DFT results

crystal & symmetry & system & method & remark & result & measured \\
\hline
PtAg4 & Immm & - & SevenNet-l3i5 (machine-learned potential) & - & bulk modulus K 117 GPa & - \\
GeTeO$_4$ & Cmmm, No. 65 & at the lattice parameters of ZrTeO$_4$ & PBEsol & - & mean distance to the closest neighbouring atom 2.059 Å; average of the 6 shortest interatomic distances from the Ge site 2.038 Å & - \\
antimony(III) telluride (Sb$_2$Te$_3$) & - & sheet & PET-OMat-S (machine-learned potential) & - & lowest q = 0 optical phonon frequency ν$_{opt}$ (minus sign if imaginary) 44.86 cm⁻¹ & - \\
Sn$_{13}$Si$_3$ & P3m1, No. 156 & - & MACE-MPA-0 (machine-learned potential) & without LO-TO splitting & highest phonon wavenumber at q = 0 (without LO–TO splitting) 316 cm⁻¹ & - \\
Hg$_2$Zn$_5$STe$_6$ & R3m, No. 160 & - & PBE & - & formation enthalpy -0.4 eV atom⁻¹ & - \\
diamond (carbon) & - & - & LDA & - & G$_{VRH}$ 547.1 GPa; Young's modulus (Voigt–Reuss–Hill average) 1184 GPa; relative energy E$_{rel}$ vs. the R$\bar{3}$m (form 1) polymorph -13.20 meV/atom; Poisson's ratio (Voigt–Reuss–Hill average) 0.082; empirically estimated Vickers hardness 82.61 GPa & shear modulus = 536 GPa (diamond, Voigt average of single-crystal constants), Young's modulus = 1000 GPa (diamond, 298 K), Poisson's ratio = 0.07 (diamond, CVD), Knoop hardness = 8000 kgf/mm² (diamond, natural) \\
SnGe$_3$Si$_2$N$_8$ & Pm, No. 6 & under biaxial strain of +3% in the (001) plane, other dimensions fixed & PBEsol & - & E$_{strained}$ − E$_{unstrained}$ 26.85 meV/atom; average of the two in-plane principal stresses (tension taken as positive) 11.25 GPa & - \\
Ga$_3$AlN$_4$ & Cm, No. 8 & (001) in-plane biaxial strain of +1% & PBE & - & V/N 12 Å^3/atom & - \\
Hf$_3$TiO$_8$ & Amm2, No. 38 & - & PBEsol & doubtful & conduction-band effective mass 1.41 m0 & - \\
Mo$_3$Ni & Pm$\bar{3}$m, No. 221 & - & EAM (force field) & - & isotropic aggregate V$_P$ 4.000 km s⁻¹; shear sound speed (polycrystalline) 1.815 km s⁻¹; Θ$_D$ (elastic) 242.7 K & - \\
K14Fe2O9 & P1 & - & PBE+U & - & net magnetic moment μ 0.0 Bohr magnetons per atom & - \\
CeZnCuO$_4$ & I4mm, No. 107 & - & r2SCAN & - & formation enthalpy -2.1 eV atom⁻¹ & - \\
KScNb$_2$O$_6$ & Amm2, No. 38 & - & PW91 & - & density of states N(E) averaged over approximately E$_F$ ± 0.2 eV 0.327 states/eV per atom & - \\
GaBN$_2$ & P$\bar{4}$m2, No. 115 & - & r2SCAN & - & conduction-band effective mass 0.46 m0 & - \\
GaAlAsSb & P3m1, No. 156 & - & SCAN & - & formation enthalpy -0.3 eV atom⁻¹ & - \\
Sc2GaAl3N6 & Cm & +1% uniaxial strain along [001] & LDA & - & conduction-band effective mass 0.30 m0 & - \\
zincblende SiGe & - & (110) in-plane biaxial strain of +0.8% & PET-MAD-S 1.6 (machine-learned potential) & - & E$_{strained}$ − E$_{unstrained}$ 1.329 meV/atom; average of the two in-plane principal stresses (tension taken as positive) 1.275 GPa & - \\
WTiO4 & Cmmm & +2.25% uniaxial strain along [001] & MS2 & - & DOS at the Fermi level 0.590 states/eV per atom & - \\
InAlTe$_3$ & Cm, No. 8 & - & rSCAN & - & density of states N(E) averaged over approximately E$_F$ ± 0.2 eV 0.216 states/eV per atom & - \\
Ti4CN3 & P4/mmm & +2% uniaxial strain along [001], other dimensions held & PBE & - & calculated band gap E$_g$ 0.0 eV & - \\
BaGa$_2$As$_2$ & P2$_1$/c, No. 14 & - & HSE03 & - & calculated direct band gap 1.755 eV & - \\
IrRhCo$_2$ & P2/m, No. 10 & - & MACE-MPA-0 (machine-learned potential) & without LO-TO splitting & highest phonon wavenumber at q = 0 (without LO–TO splitting) 228 cm⁻¹ & - \\
NbWGeSi$_3$ & Amm2, No. 38 & (100) in-plane biaxial strain of +2.4% & PBEsol & - & density of states N(E) averaged over approximately E$_F$ ± 0.2 eV 0.279 states/eV per atom; E$_{strained}$ − E$_{unstrained}$ 24.63 meV/atom; average of the two in-plane principal stresses (tension taken as positive) 10.91 GPa & - \\
KLaRu$_2$O$_6$ & Amm2, No. 38 & under biaxial strain of +3.6% in the (001) plane, other dimensions fixed & PBEsol & without LO-TO splitting & highest phonon wavenumber at q = 0 (without LO–TO splitting) 648 cm⁻¹ & - \\